Computed values

According to r2SCAN+rVV10 + harmonic transition-state theory on rescaled r2SCAN geometries and vibrations, interstitial I diffusion in orthorhombic TiSi2 (No. 70) (stable configuration: substitutional I plus the Si it ejects, parallel to [001], the direction of highest diffusivity, shortest cell edge a, longest c) (remark: not checked against measurements; the small cell strains the interstitial, raising its energy; the small cell strains the saddle, raising its energy; one saddle of the network is mostly a move of host atoms, with an assumed prefactor; one hop wasn't confirmed by a DFT saddle, so a barrier may be higher; most of the impurity would be trapped at vacancies, so a measured diffusivity would be lower) has a log10 of the diffusivity in m²/s (100 °C) of -47.1, a log10 of the diffusivity in m²/s (400 °C) of -28.9, a log10 of the diffusivity in m²/s (800 °C) of -20.5, an activation energy of diffusion (Arrhenius slope at 400 °C) of 3.02 eV and a log10 of the diffusion prefactor D0 in m²/s (400 °C) of -6.3.
At the PBEsol + harmonic transition-state theory on rescaled r2SCAN geometries and vibrations level, interstitial H diffusion in hexagonal HfB2 (No. 191) (slowest axis [001], without tunneling correction) (remark: not checked against measurements) shows a log10 of the diffusivity in m²/s (100 °C) of -23.6, a log10 of the diffusivity in m²/s (400 °C) of -15.6, a log10 of the diffusivity in m²/s (800 °C) of -11.9, an activation energy of diffusion (Arrhenius slope at 400 °C) of 1.33 eV and a log10 of the diffusion prefactor D0 in m²/s (400 °C) of -5.7.
According to r2SCAN+rVV10 + harmonic transition-state theory on rescaled r2SCAN geometries and vibrations, interstitial P diffusion in tetragonal TiAlN2 (No. 141) (ground state P_N with the N atom pushed out, slow axis [001]) (remark: not checked against measurements; the small cell strains the interstitial, raising its energy; the small cell strains the saddle, raising its energy; one saddle of the network is mostly a move of host atoms, with an assumed prefactor; most of the impurity would be trapped at vacancies, so a measured diffusivity would be lower) has a log10 of the diffusivity in m²/s (100 °C) of -38.3, a log10 of the diffusivity in m²/s (400 °C) of -24.2, a log10 of the diffusivity in m²/s (800 °C) of -17.7, an activation energy of diffusion (Arrhenius slope at 400 °C) of 2.34 eV and a log10 of the diffusion prefactor D0 in m²/s (400 °C) of -6.7.
According to RPBE + harmonic transition-state theory on rescaled r2SCAN geometries and vibrations, an additional C atom in a-Ta50C25N25 (mean across supercells, quantum tunneling not included) (remark: not checked against measurements; a most stable site has a host atom moved to another place, and a lower one may have been missed; one hop may have a higher saddle; exchange with the host's own atoms wasn't searched, and may be easier; for H in metallic glasses such barriers are mostly above the measured ones; a learned potential made the glass; may be off by several orders of magnitude) has a log10 of the diffusivity in m²/s (25 °C) of -57.2, a log10 of the diffusivity in m²/s (100 °C) of -47.0 and a log10 of the diffusivity in m²/s (400 °C) of -29.0.
According to r2SCAN + harmonic transition-state theory, interstitial F diffusion in hexagonal WC (No. 187) (kick-out path with F replacing lattice C, fastest axis [001]) (remark: not checked against measurements; a lower path may have been missed; most of the impurity would be trapped at vacancies, so a measured diffusivity would be lower) has a log10 of the diffusivity in m²/s (100 °C) of -54.4, a log10 of the diffusivity in m²/s (400 °C) of -32.6, a log10 of the diffusivity in m²/s (800 °C) of -22.4, an activation energy of diffusion (Arrhenius slope at 400 °C) of 3.63 eV and a log10 of the diffusion prefactor D0 in m²/s (400 °C) of -5.4.
According to r2SCAN+rVV10 + harmonic transition-state theory on rescaled r2SCAN geometries and vibrations, Cl migration by the interstitial mechanism in Mo2C (Pbcn) (in the fastest direction, along [001]) (remark: not checked against measurements; the lowest interstitial has a host atom off its site, which may take a high barrier to reach; in the undisturbed crystal it would dissolve less, bind to vacancies more strongly and perhaps move faster; the small cell strains the saddle, raising its energy; one saddle of the network is mostly a move of host atoms, with an assumed prefactor; most of the impurity would be trapped at vacancies, so a measured diffusivity would be lower; reaching this path from the most stable site may cost more) has a log10 of the diffusivity in m²/s (100 °C) of -15.5, a log10 of the diffusivity in m²/s (400 °C) of -11.7, a log10 of the diffusivity in m²/s (800 °C) of -9.9, an activation energy of diffusion (Arrhenius slope at 400 °C) of 0.64 eV and a log10 of the diffusion prefactor D0 in m²/s (400 °C) of -6.9.
According to PBEsol + harmonic transition-state theory on rescaled r2SCAN geometries and vibrations, interstitial B diffusion in hexagonal Pd2Si (No. 189) (direction of slowest transport, nearly the same in all directions) (remark: not checked against measurements) has a log10 of the diffusivity in m²/s (100 °C) of -24.8, a log10 of the diffusivity in m²/s (400 °C) of -16.6, a log10 of the diffusivity in m²/s (800 °C) of -12.9, an activation energy of diffusion (Arrhenius slope at 400 °C) of 1.35 eV and a log10 of the diffusion prefactor D0 in m²/s (400 °C) of -6.5.
At the r2SCAN + harmonic transition-state theory level, an extra N atom in amorphous Mo2C (mean over cells, no tunneling) (remark: not checked against measurements; a saddle's energy may be too low, if the glass itself settled; a most stable site has a host atom moved to another place, and a lower one may have been missed; a cell of the glass isn't fully settled; the settled glass's own saddles weren't calculated, which makes the barrier unsure; mostly host atoms move at a saddle, so the prefactor is poor; for H in metallic glasses such barriers are mostly above the measured ones; a learned potential made the glass; may be off by several orders of magnitude) shows a log10 of the diffusivity in m²/s (25 °C) of -47.8, a log10 of the diffusivity in m²/s (100 °C) of -39.5 and a log10 of the diffusivity in m²/s (400 °C) of -24.9.
According to RPBE + harmonic transition-state theory on rescaled r2SCAN geometries and vibrations, P migration by the interstitial mechanism in NbAl3 (I4/mmm) (in the slowest direction, along [001]) (remark: not checked against measurements; most of the impurity would be trapped at vacancies, so a measured diffusivity would be lower) has a log10 of the diffusivity in m²/s (100 °C) of -16.4, a log10 of the diffusivity in m²/s (400 °C) of -11.6, a log10 of the diffusivity in m²/s (800 °C) of -9.4, an activation energy of diffusion (Arrhenius slope at 400 °C) of 0.79 eV and a log10 of the diffusion prefactor D0 in m²/s (400 °C) of -5.7.
According to r2SCAN+rVV10 + harmonic transition-state theory on rescaled r2SCAN geometries and vibrations, interstitial F diffusion in hexagonal TaN (No. 189) (kick-out of N by F en route, slow direction, weak anisotropy) (remark: not checked against measurements; a lower path may have been missed) has a log10 of the diffusivity in m²/s (100 °C) of -67.8, a log10 of the diffusivity in m²/s (400 °C) of -40.2, a log10 of the diffusivity in m²/s (800 °C) of -27.4, an activation energy of diffusion (Arrhenius slope at 400 °C) of 4.59 eV and a log10 of the diffusion prefactor D0 in m²/s (400 °C) of -5.8.
According to r2SCAN + harmonic transition-state theory, interstitial Ar diffusion in cubic Ni3Si (No. 221) (in its equilibrium configuration Ar kicks out a host Si atom and occupies its site) (remark: not checked against measurements; the lowest interstitial has a host atom off its site, which may take a high barrier to reach; in the undisturbed crystal it would dissolve less, bind to vacancies more strongly and perhaps move faster; the small cell strains the interstitial, raising its energy; the small cell strains the saddle, raising its energy; most of the impurity would be trapped at vacancies, so a measured diffusivity would be lower; reaching this path from the most stable site may cost more) has a log10 of the diffusivity in m²/s (100 °C) of -17.8, a log10 of the diffusivity in m²/s (400 °C) of -13.6, a log10 of the diffusivity in m²/s (800 °C) of -11.6, an activation energy of diffusion (Arrhenius slope at 400 °C) of 0.71 eV and a log10 of the diffusion prefactor D0 in m²/s (400 °C) of -8.3.